First-principles data

B on Ga's site next to a vacancy of Ga in zinc-blende GaAs (F-43m) (charge -2, spin 1/2, about Cs symmetry, nucleus: As with 1 B at 2.16 Å and 3 Ga at 2.49 Å, 3.48 Å from the atom with the most spin) was studied in DD-PBE0 on HSE06 geometries (remark: the isotropic part lacks core polarization), where its Fermi contact hyperfine constant of ⁷⁵As equals 58.5 MHz and its axial hyperfine interaction parameter b for ⁷⁵As (where A∥ = a + 2b) equals 13.9 MHz.